DFT results

crystal  system  theory  remark  result
Si•(O₂Si) dangling bond near the Si(001)/SiO₂ boundary in interface model 2  0.9 Å into the amorphous SiO2 from interface 1, total charge 0, reaction: Si-H + H2O → Si-OH + H2  r²SCAN  one path at one site in one model; the products have a lower arrangement; only H's modes are counted; not checked against measurements  zero-point correction to the forward barrier (with hydrogen) -0.153 eV; zero-point correction to the forward barrier (with deuterium) -0.108 eV; zero-point correction to the reverse barrier (with hydrogen) -0.045 eV; zero-point correction to the reverse barrier (with deuterium) -0.032 eV; zero-point correction to the reaction energy (with hydrogen) -0.108 eV; zero-point correction to the reaction energy (with deuterium) -0.076 eV
gas-phase conversion of Ta(CH₃)₃Cl₂ to Ta(SiH₃)(CH₃)₂Cl₂ via silylation by SiH₄ with release of CH₄  -  transition-state theory with Eckart tunneling on PBE0-D3(BJ)//ωB97X-D3(BJ)  not checked against measurements  log10 of the rate constant in cm³ molecule⁻¹ s⁻¹ (100 °C, high-pressure limit) -28.6; log10 of the rate constant in cm³ molecule⁻¹ s⁻¹ (200 °C, high-pressure limit) -25.4; log10 of the rate constant in cm³ molecule⁻¹ s⁻¹ (300 °C, high-pressure limit) -23.3; log10 of the rate constant in cm³ molecule⁻¹ s⁻¹ (400 °C, high-pressure limit) -21.7
a shorted capacitor of polar (Pca21) Hf0.5Zr0.5O2 (001) between Ni(110) electrodes  8 cation planes thick, ordered alloy, fcc Ni strained to fit the film, abrupt single-domain model, polarization counted from cubic fluorite, at the interface that the polarization points away from  r2SCAN+rVV10  not checked against measurements  areal density of contacts from the film's O to the electrode's Ni 15.1 per nm²; shortest length of contacts from the film's O to the electrode's Ni 1.90 Å; mean length of contacts from the film's O to the electrode's Ni 1.97 Å; areal density of contacts from the film's Zr to the electrode's Ni 7.6 per nm²; shortest length of contacts from the film's Zr to the electrode's Ni 2.75 Å; mean length of contacts from the film's Zr to the electrode's Ni 3.16 Å
substrate-free MoS₂ monolayer with sulfur vacancies on 1/16 of its top-face S sites and adsorbed O₃  coverage 0.72 per nm², intact  r2SCAN+rVV10  at best metastable, as a reacted form is lower in r2SCAN+rVV10  deformation energy of the surface 0.89 eV; deformation energy of the adsorbate 1.04 eV; interaction energy of the deformed adsorbate and surface -4.31 eV; nonlocal dispersion term of the adsorption energy -0.32 eV; zero-point energy change on adsorption 0.06 eV; highest harmonic wavenumber of the adsorbate 937 cm-1
Pt (111), bare  inhibitor layer of butylphosphonic acid (bound by BuPO3H2 → PC4H10O3* + ½ H2), 1.67 nm² cell  RPBE//r2SCAN+rVV10  r2SCAN+rVV10 missed its lab check on layers' densities and losses  reaction energy per added molecule (from 3.6 to 4.2 per nm²) -1.13 eV
amorphous InGaZnO_x (In/Ga/Zn molar ratio 1/1/2)  O atom (bonded to 4 Zn at 1.90 to 1.97 Å), defect-free, quenched sample 3  r²SCAN  such values missed their lab check; a learned potential made the glass  quadrupole coupling C_Q of ¹⁷O -2.62 MHz; field-gradient asymmetry η 0.30
amorphous InGaZnO_x (In/Ga/Zn molar ratio 2/1/2)  O atom (bonded to 1 In, 1 Ga and 2 Zn at 1.97 to 2.19 Å), defect-free, quenched sample 3  r2SCAN with semicore states  such values missed their lab check; a learned potential made the glass  quadrupole coupling C_Q of ¹⁷O 3.64 MHz
gaseous Mo(iPrCp)2⁻  doublet, anion of: bis(isopropylcyclopentadienyl)molybdenum  ωB97X-D3(BJ)  -  zero-point energy 9.103 eV
amorphous Ga-Zn-O with Ga:Zn = 1:5  Zn atom (bonded to 4 O; 3.54 Å from the defect) at an O vacancy holding one H (charge +1; as H on metal; the missing O was bonded to 1 Ga and 3 Zn; nearest metals Zn at 1.5 Å, Zn at 2.1 Å, Zn at 2.1 Å, Ga at 2.4 Å and Zn at 3.4 Å)  LAK on r2SCAN geometries  such values missed their lab check; a learned potential made the glass  quadrupole coupling C_Q of ⁶⁷Zn 20.7 MHz
MoSi₂(s) growth from the gas-phase reactants Mo(C₆H₆)₂ + 2 SiHCl₃ + 2 H₂ with 2 C₆H₆ and 6 HCl as gaseous by-products  -  CCSD(T) with measured sublimation enthalpies and rev-vdW-DF2's formation energy of the solid  -  reaction enthalpy at 298 K 1.16 eV
bare RuAl(110)  surface Ru atom (bonded to 6 Al and 4 Ru, and to C and Si of the adsorbate; 0.2 Å above the adsorbate-free surface's top heavy atom) beside reacted SiMe3Cl (split into C2H6Si (on Ru), CH3 (on Ru) and Cl (on Al and Ru)), coverage 1.00 per nm²  RPBE ΔSCF on r2SCAN+rVV10 geometries  its lab check passed, but had no case like this; its calibration, in a metal, may not carry over; other products may be lower  core-level Ru 3d5/2 binding energy (from the Fermi level, calibrated to one measured line) 279.14 eV
silicon dangling bond with three silicon back bonds near the interface of HfO₂ on SiO₂/Si(001)  0.6 Å into the Si from interface 4, the lower (001) face of Si against SiO2, total charge 0, reaction: Si• + NH3 → Si-NH2 + H  r²SCAN  one path at one site in one model; the released atom ends up bonded, not free; the bonds that change differ from those named; the products have a lower arrangement; not checked against measurements  reverse barrier 0.32 eV; reaction energy (final less initial state) 1.02 eV